crystal & system & theory & remark & change in arsenic 3d binding energy from its perfect-crystal value [eV] \\
\hline
ZB GaAs & defect pair of a Si dopant on an As site and an As monovacancy, charge +2, atom: As with 4 Ga at 2.39 to 2.50 Å, 4.0 Å from the defect & HSE06 ΔSCF on r2SCAN geometries & such values missed their lab check; one k-point can split like atoms by about 0.3 eV & 0.63 \\